Calculated properties

[SevenNet-0 (machine-learned potential)] InAl₄BAs₆ (P3m1, no. 156): elastic constant C44 = 24.49 GPa, Poisson's ratio (Hill average) = 0.307, Vickers hardness (empirical estimate) = 4.380 GPa, longitudinal speed of sound in a polycrystal = 5.009 km/s, transverse speed of sound in a polycrystal = 2.644 km/s, elastic Debye temperature = 310.4 K
[PET-OMAD-S (machine-learned potential)] Ti₄WV₃C₄ (R3m, no. 160) (remark: doubtful: the cell is unstable against strain in DFT): elastic constant C44 = 31.68 GPa, Poisson's ratio (Hill average) = 0.406, longitudinal speed of sound in a polycrystal = 5.724 km/s, transverse speed of sound in a polycrystal = 2.279 km/s, elastic Debye temperature = 336.3 K
[PBEsol] MgZrRhCu (F-43m): elastic constant C44 = 59.44 GPa, Drude plasma energy (mean over directions) = 5.071 eV, resistivity times mean free path, ρλ (mean over directions) = 8.899 10⁻¹⁶ Ω m², Poisson's ratio (Hill average) = 0.356, longitudinal speed of sound in a polycrystal = 5.097 km/s, transverse speed of sound in a polycrystal = 2.409 km/s
[PBEsol] TiPdCuGa (F4̄3m, no. 216): elastic constant C44 = 86.91 GPa, Poisson's ratio (Hill average) = 0.413
[PET-OMAD-S (machine-learned potential)] Cu₃VSe₃Te (R3m, no. 160): elastic constant C44 = 22.89 GPa, Poisson's ratio (Hill average) = 0.271, longitudinal speed of sound in a polycrystal = 3.377 km/s, transverse speed of sound in a polycrystal = 1.893 km/s, elastic Debye temperature = 224.6 K
[SevenNet-0 (machine-learned potential)] TaV₂C₂ (R3̄m, no. 166): elastic constant C44 = 90.88 GPa, Poisson's ratio (Hill average) = 0.335, longitudinal speed of sound in a polycrystal = 6.179 km/s, transverse speed of sound in a polycrystal = 3.076 km/s, elastic Debye temperature = 457.8 K
[SevenNet-l3i5 (machine-learned potential)] In₂Si (I4/mcm, no. 140) (remark: doubtful: it relaxed to a cell whose proportions differ from the given one's by over 8%): elastic constant C44 = 5.73 GPa, Poisson's ratio (Hill average) = 0.450, longitudinal speed of sound in a polycrystal = 3.202 km/s, transverse speed of sound in a polycrystal = 0.962 km/s, elastic Debye temperature = 113.2 K
[PET-OMAD-S (machine-learned potential)] WMoGeSi3 (P4/mmm): elastic constant C44 = 155.1 GPa, Poisson's ratio (Hill average) = 0.192, longitudinal speed of sound in a polycrystal = 6.790 km/s, transverse speed of sound in a polycrystal = 4.191 km/s, elastic Debye temperature = 575.2 K
[PET-OMat-S (machine-learned potential)] CsMgAgTe₂ (I4̄m2, no. 119): elastic constant C44 = 8.13 GPa, Poisson's ratio (Hill average) = 0.282, longitudinal speed of sound in a polycrystal = 2.535 km/s, transverse speed of sound in a polycrystal = 1.397 km/s, elastic Debye temperature = 142.1 K
[PBEsol] Mg₂BeHg₃Te₆ (P3m1, no. 156): elastic constant C44 = 12.03 GPa, Poisson's ratio (Hill average) = 0.354, longitudinal speed of sound in a polycrystal = 3.107 km/s, transverse speed of sound in a polycrystal = 1.478 km/s, elastic Debye temperature = 155.7 K
[PET-MAD-S 1.6 (machine-learned potential)] HfRuN (P4/nmm, no. 129): elastic constant C44 = 143.4 GPa, Poisson's ratio (Hill average) = 0.236, longitudinal speed of sound in a polycrystal = 6.152 km/s, transverse speed of sound in a polycrystal = 3.615 km/s, elastic Debye temperature = 514.3 K
[PET-MAD-S 1.6 (machine-learned potential)] CaLaS₂ (P4/mmm, no. 123): elastic constant C44 = 28.58 GPa, Poisson's ratio (Hill average) = 0.273, longitudinal speed of sound in a polycrystal = 5.599 km/s, transverse speed of sound in a polycrystal = 3.127 km/s, elastic Debye temperature = 356.6 K